brenkite (Ca₂(CO₃)F₂) was studied in DFT-r2SCAN, where its calcium phonon band centre equals 213 cm⁻¹, its carbon phonon band centre equals 1018 cm⁻¹, its oxygen phonon band centre equals 504 cm⁻¹ and its fluorine phonon band centre equals 264 cm⁻¹.

the Ca-Mg-Au compound CaMg₂Au (Cmcm) was studied in DFT-r2SCAN, where its calcium phonon band centre equals 146 cm⁻¹, its magnesium phonon band centre equals 197 cm⁻¹ and its gold phonon band centre equals 71 cm⁻¹.

vanadium fluoride (V₂F₇) (C2/c) was studied in r2SCAN+U, where its vanadium phonon band centre equals 334 cm⁻¹ and its fluorine phonon band centre equals 305 cm⁻¹.

CaCuSb (P63/mmc) was studied in DFT-r2SCAN, where its average phonon frequency equals 133 cm⁻¹, its first-moment Debye temperature equals 255 K, its width of the largest phonon bandgap equals 0 cm⁻¹, its zero-point energy equals 24.8 meV/atom and its c_v at 298 K equals 0.319 J/g·K.

Within DFT-r2SCAN, Cu₂CdSiTe₂S₂ (Fmm2) is found to have a copper phonon band centre of 111 cm⁻¹, a cadmium phonon band centre of 90 cm⁻¹, a silicon phonon band centre of 342 cm⁻¹, a tellurium phonon band centre of 121 cm⁻¹ and a sulfur phonon band centre of 249 cm⁻¹.

niobium sulfide (Nb₂₁S₈) (I4/m) was studied in DFT-r2SCAN, where its niobium phonon band centre equals 171 cm⁻¹ and its sulfur phonon band centre equals 315 cm⁻¹.

ordered Mg₀.₂₅Cd₀.₅Zn₀.₂₅Te (I4̄) was studied in r2SCAN+rVV10, where its magnesium phonon band centre equals 233 cm⁻¹, its cadmium phonon band centre equals 95 cm⁻¹, its zinc phonon band centre equals 134 cm⁻¹ and its tellurium phonon band centre equals 106 cm⁻¹.

Ba2Fe2Ti4O13 (C2/m) was studied in r2SCAN+U, where its barium phonon band centre equals 95 cm⁻¹, its iron phonon band centre equals 251 cm⁻¹, its titanium phonon band centre equals 320 cm⁻¹ and its oxygen phonon band centre equals 417 cm⁻¹.

rhombohedral perovskite praseodymium aluminate was studied in DFT-r2SCAN, where its praseodymium phonon band centre equals 139 cm⁻¹, its aluminum phonon band centre equals 435 cm⁻¹ and its oxygen phonon band centre equals 449 cm⁻¹.

Sb8Te9 (R-3m) was studied in r2SCAN+rVV10, where its average phonon frequency equals 90 cm⁻¹, its first-moment Debye temperature equals 173 K, its width of the largest phonon bandgap equals 0 cm⁻¹, its zero-point energy equals 16.8 meV/atom and its c_v at 298 K equals 0.196 J/g·K.

Within r2SCAN+U+rVV10, CdCl2-type cobalt chloride is found to have a cobalt phonon band centre of 160 cm⁻¹ and a chlorine phonon band centre of 195 cm⁻¹.

iron scandium indium oxide (FeScIn₂O₆) (R3) was studied in r2SCAN+U, where its iron phonon band centre equals 245 cm⁻¹, its scandium phonon band centre equals 284 cm⁻¹, its indium phonon band centre equals 170 cm⁻¹ and its oxygen phonon band centre equals 424 cm⁻¹.

Within DFT-r2SCAN, barium cerium nitride (BaCeN₂) (P6₃/mmc) is found to have a barium phonon band centre of 100 cm⁻¹, a cerium phonon band centre of 141 cm⁻¹ and a nitrogen phonon band centre of 288 cm⁻¹.

magnesium manganese sulfide (Mg₆MnS₈) (Fm3̄m) was studied in DFT-r2SCAN, where its magnesium phonon band centre equals 228 cm⁻¹, its manganese phonon band centre equals 226 cm⁻¹ and its sulfur phonon band centre equals 239 cm⁻¹.

Within DFT-r2SCAN, thallium iron sulfide (TlFeS₂) (C2/m) is found to have a thallium phonon band centre of 33 cm⁻¹, an iron phonon band centre of 217 cm⁻¹ and a sulfur phonon band centre of 218 cm⁻¹.

Within DFT-r2SCAN, zircon-type lutetium phosphate (I4₁/amd) is found to have a lutetium phonon band centre of 142 cm⁻¹, a phosphorus phonon band centre of 655 cm⁻¹ and an oxygen phonon band centre of 523 cm⁻¹.